Calculated properties

DFT (r2SCAN) run on YOsGe₃ (I4mm) (remark: without LO-TO splitting) finished: highest zone-center phonon = 290 cm⁻¹
DFT (r2SCAN) run on PbGeSi (C2/m) finished: density of states within about 0.2 eV of the Fermi level = 0.090 states/eV per atom